Computed values

formula & space group & system & method & substitutional energy [eV] \\
\hline
rhombohedral As$_2$Au$_3$KNa$_2$ & No. 166 & Pb replacing Na, substitution level 1/8 & r2SCAN meta-GGA & 1.8 \\